[GGA-PBEsol] NiCu [C2/m] (remark: doubtful): spin polarisation near the Fermi level = -40.42 %
[HISS] Co4ZnGa3 [R-3m], (11-20) surface, 6.0 Å film (remark: doubtful): spin polarisation near the Fermi level = 28.02 %
[rMS-RPBEl] TaVPd2 [P4mm]: spin polarisation near the Fermi level = 24.42 %, maximum site-projected spin moment = 0.555 μB
[r2SCAN meta-GGA] CoCu3(11-20) [P-6m2], 7.5 Å film (remark: doubtful): spin polarisation near the Fermi level = -26.64 %